DFT results

Within r²SCAN, RaPdC2N4 in P4/m, No. 83 is found to have a highest vibration at Γ, without the longitudinal shift of 1977 cm⁻¹, a frequency of the strongest Raman line of 444 cm⁻¹, a scattering efficiency of the strongest Raman line above 50 cm⁻¹ of 2179.2 10⁻⁹ per cm and steradian, a scattering efficiency of all the Raman lines above 50 cm⁻¹, longitudinal ones aside of 3512.6 10⁻⁹ per cm and steradian and a share of the strongest Raman line in the area of all above 50 cm⁻¹, longitudinal ones aside of 62 %.

beta-SnF2 in P212121 was studied in r2SCAN+rVV10, where its highest vibration at Γ, without the longitudinal shift equals 450 cm⁻¹, its strongest Raman line between 120 and 400 cm⁻¹ equals 363 cm⁻¹, its scattering efficiency of the strongest Raman line between 120 and 400 cm⁻¹ equals 108.4 10⁻⁹ per cm and steradian, its scattering efficiency of all the Raman lines between 120 and 400 cm⁻¹, longitudinal ones aside equals 161.7 10⁻⁹ per cm and steradian and its share of the strongest Raman line between 120 and 400 cm⁻¹ in the spectrum's area equals 26 %.